DFT results

nitrogen incorporated in place of oxygen in an amorphous In-Zn-O network (In-to-Zn ratio of 2 to 1), mean over sites, Fermi level at the conduction band minimum, against ½N2 and ½O2 by DFT-HSE06 (remark: a learned potential made the glass; not checked against measurements, and a related check on crystals missed) -> E_f (q = +1) 4.83 eV, E_f (q = -1) 4.36 eV
CH3NC(CH2)O adsorbed on Ru(10-11) by RPBE//rev-vdW-DF2 (remark: the same calculation in rev-vdW-DF2 missed its lab check) -> formation energy (gas-phase reference states: CH4, H2O, NH3, H2) 3.84 eV
Cl_O defect in a-In-Ga-Zn-O with a cation ratio of In:Ga:Zn = 1:3:2, at an O site originally bonded to Ga at 1.85 Å, In at 2.09 Å, In at 2.09 Å, Fermi level at the conduction band minimum, against ½Cl2 and ½O2 by DFT-HSE06 (remark: a learned potential made the glass; not checked against measurements; one site in one model; in a larger cell the conduction band may take its electrons) -> E_f (q = -1) 3.22 eV
MoO(PhEt) adsorbed on Mo(111), PhEt: ethylbenzene by r2SCAN+rVV10//rev-vdW-DF2 (remark: the same calculation in rev-vdW-DF2 missed its lab check) -> formation energy (reference phases: Mo(s), CH4(g), H2O(g), H2(g)) 4.54 eV
CH3C(CH)(CH2)NH2/β-Mo2N(001) (mixed Mo/N termination) by rev-vdW-DF2 (remark: this method missed its lab check) -> formation energy relative to CH4(g), NH3(g) and H2(g) 1.87 eV
SiOCH(CH2N(CH3)2)(CH3) adsorbed on Ni/Si-terminated NiSi(111) by RPBE//rev-vdW-DF2 (remark: the same calculation in rev-vdW-DF2 missed its lab check) -> formation energy referenced to gas-phase CH4, NH3, H2O, SiH4 and H2 4.60 eV
Zr(N(CH3)2)3 adsorbed on Si-terminated ZrSi2(021) (axes c < a < b) by rev-vdW-DF2 (remark: this method missed its lab check) -> formation energy (reference phases: Zr(s), CH4(g), NH3(g), H2(g)) 2.11 eV
O interstitial in amorphous In-Ga-O (In:Ga = 3:1), at a site where it rests at charge 0 as a peroxide ion, with O bonded to In at 2.09 Å, In at 2.23 Å, and O bonded to In at 2.20 Å, In at 2.22 Å, Fermi level at the conduction band minimum, against ½O2 by HISS (remark: a learned potential made the glass; not checked against measurements, and a related check on crystals missed; a single hole may be bound too weakly; one site in one model) -> E_f (q = -1) 0.29 eV
CHNH adsorbed on Sc/Si-terminated ScSi(010) (axes c < a < b) by rev-vdW-DF2 (remark: this method missed its lab check) -> formation energy relative to CH4(g), NH3(g) and H2(g) 1.02 eV
CCO adsorbed on Ir(111) precovered with 3.9 CO per nm², 1.03 nm² cell by r2SCAN+rVV10//rev-vdW-DF2 (remark: the same calculation in rev-vdW-DF2 missed its lab check on clean surfaces) -> formation energy relative to CH4(g), H2O(g) and H2(g) 3.20 eV, change in adsorbate binding energy from the clean surface (positive = weakened, negative = strengthened) 0.17 eV
interstitial H at the interfaces of SiO2 on both polar surfaces of GaN, 3.6 Å into the amorphous SiO2 from interface 2, the N face, (000-1), of GaN against SiO2, bonded to 1 O at charge +1, bonded to 1 Ga at charge -1, Fermi level at the VBM of GaN, against H2 molecules by HISS (remark: one site in one model; includes a wider rearrangement of the stack; not checked against measurements) -> E_f (q = -1) 3.76 eV
NH2 adsorbed on Cl-precovered Rh(111) with 4.0 Cl atoms per nm², 1.01 nm² cell by rev-vdW-DF2 (remark: this method missed its lab check on clean surfaces) -> formation energy (reference species: NH3(g), H2(g)) -0.38 eV, change in adsorbate binding energy from the clean surface (positive = weakened, negative = strengthened) 0.10 eV
N_O in a-InGaZnO4 (cooling rate 3 K/ps), mean over sites, Fermi level at the conduction band minimum, against ½N2 and ½O2 by DD-PBE0 (remark: a learned potential made the glass; not checked against measurements, and a related check on crystals missed) -> E_f (q = +1) 6.06 eV, E_f (q = -1) 3.36 eV
CH3CH(CH3)N adsorbate on Cu(111) by r2SCAN+rVV10//rev-vdW-DF2 (remark: the same calculation in rev-vdW-DF2 missed its lab check) -> formation energy relative to CH4(g), NH3(g) and H2(g) 2.46 eV
TiI adsorbed on Si-terminated C49-TiSi2(021) (axes a < c < b) by optB88-vdW//rev-vdW-DF2 (remark: the same calculation in rev-vdW-DF2 missed its lab check) -> formation energy relative to Ti(s), HI(g) and H2(g) -2.70 eV
atomic Ta adsorbed on N-terminated ε-TaN(10-11) by r2SCAN+rVV10//rev-vdW-DF2 (remark: the same calculation in rev-vdW-DF2 missed its lab check) -> formation energy relative to Ta(s) 1.78 eV
W(CO)5 adsorbate on W(110) by optB88-vdW//rev-vdW-DF2 (remark: the same calculation in rev-vdW-DF2 missed its lab check) -> formation energy (reference phases: W(s), CH4(g), H2O(g), H2(g)) 4.40 eV
Pt(MeCp)(CH2)(CH3)2 adsorbed on Pt(111) by RPBE//rev-vdW-DF2 (remark: the same calculation in rev-vdW-DF2 missed its lab check) -> formation energy relative to Pt(s), CH4(g) and H2(g) 10.81 eV
F on O's site in amorphous In-Ga-Zn oxide (In:Ga:Zn = 3:2:1), at an O site originally bonded to Ga at 1.91 Å, In at 2.17 Å, In at 2.21 Å, Zn at 2.24 Å, Fermi level at the conduction band minimum, against ½F2 and ½O2 by HSE06 (relaxed in HSE06) (remark: a learned potential made the glass; not checked against measurements; one site in one model) -> E_f (q = +1) -1.06 eV, E_f (q = -1) 0.82 eV
Rh(CH2CHCH2)2/RhAl(110) with mixed Al/Rh termination by optB88-vdW//rev-vdW-DF2 (remark: the same calculation in rev-vdW-DF2 missed its lab check) -> formation energy relative to Rh(s), CH4(g) and H2(g) 5.08 eV
N on O's site in amorphous In-Ga oxide (In:Ga = 1:2), at an O site originally bonded to Ga at 1.78 Å, In at 2.05 Å, In at 2.12 Å, Fermi level at the conduction band minimum, against ½N2 and ½O2 by DFT-HSE06 (remark: a learned potential made the glass; not checked against measurements, and a related check on crystals missed; a single hole may be bound too weakly; one site in one model) -> E_f (q = 0) 4.68 eV
nitrogen incorporated in place of oxygen in an amorphous Ga-Zn-O network (Ga-to-Zn ratio of 1 to 5), at an O site originally bonded to Ga at 1.84 Å, Zn at 1.96 Å, Zn at 2.06 Å, Zn at 2.15 Å, Fermi level at the conduction band minimum, against ½N2 and ½O2 by HISS (remark: a learned potential made the glass; not checked against measurements, and a related check on crystals missed; a single hole may be bound too weakly; one site in one model) -> E_f (q = 0) 4.80 eV
CH3N adsorbate on Ni(111) by r2SCAN+rVV10//rev-vdW-DF2 (remark: the same calculation in rev-vdW-DF2 missed its lab check) -> formation energy relative to CH4(g), NH3(g) and H2(g) 0.61 eV
CHCHCCH/CoSi2(110) with mixed Co/Si termination by rev-vdW-DF2 (remark: this method missed its lab check) -> formation energy (reference species: CH4(g), H2(g)) 4.28 eV
N on O's site in amorphous In-Ga-Zn oxide (In:Ga:Zn = 2:2:1), at an O site originally bonded to Ga at 1.83 Å, Zn at 1.99 Å, In at 2.18 Å, Fermi level at the conduction band minimum, against ½N2 and ½O2 by DFT-r2SCAN (remark: a learned potential made the glass; not checked against measurements, and a related check on crystals missed; a single hole may be bound too weakly; one site in one model) -> E_f (q = 0) 4.76 eV
Cl_O defect in a-In-Ga-Zn-O with a cation ratio of In:Ga:Zn = 3:1:1, at an O site originally bonded to Zn at 2.00 Å, Zn at 2.06 Å, In at 2.12 Å, In at 2.21 Å, Fermi level at the conduction band minimum, against ½Cl2 and ½O2 by HISS (remark: a learned potential made the glass; not checked against measurements; one site in one model) -> E_f (q = +1) 1.84 eV
CH2 adsorbate on Co(0001) by rev-vdW-DF2 (remark: this method missed its lab check) -> formation energy (reference species: CH4(g), H2(g)) 0.84 eV
one added water molecule (whole or as two hydroxyls) in amorphous In-Zn oxide (In:Zn = 1:1), at a site beside a void where it rests at charge 0 as two hydroxyls, with O bonded to Zn at 1.99 Å, Zn at 2.12 Å, Zn at 2.47 Å, and O bonded to Zn at 2.02 Å, In at 2.22 Å, Zn at 2.36 Å, Fermi level at the conduction band minimum, against water vapour by HSE06 (relaxed in HSE06) (remark: a learned potential made the glass; not checked against measurements, and a related check on crystals missed; without dispersion; one site in one model) -> E_f (q = 0) -0.57 eV
H_i near the pseudomorphic Si0.5Ge0.5/Si(001) interface, 1.4 Å into the Si from interface 1, bonded to 2 Si at charge +1, bonded to 1 Si at charge -1, Fermi level at the VBM of Si0.5Ge0.5, against H2 molecules by HISS (remark: one site in one model; not checked against measurements) -> E_f (q = +1) 1.21 eV, E_f (q = 0) 1.90 eV, E_f (q = -1) 2.10 eV
AlH(EtCp) adsorbed on Al/Ni-terminated NiAl(110) by rev-vdW-DF2 (remark: this method missed its lab check; some starts fell apart, so it may be short-lived) -> formation energy relative to Al(s), CH4(g) and H2(g) 5.63 eV
interstitial C near the interface of SiO2 on the polar faces of 4H-SiC, 4.2 Å into the 4H-SiC from interface 1, the Si face, (0001), of 4H-SiC against SiO2, bonded to 1 C + 2 Si at charge +2, bonded to 1 C + 3 Si at charge -2, Fermi level at the VBM of 4H-SiC, against graphite by HISS (remark: one site in one model; not checked against measurements) -> E_f (q = +2) 3.41 eV
CH3CHCH adsorption on Ni-terminated δ-Ni2Si(100), axes ordered b < a < c by optB88-vdW//rev-vdW-DF2 (remark: the same calculation in rev-vdW-DF2 missed its lab check) -> formation energy (reference species: CH4(g), H2(g)) 2.18 eV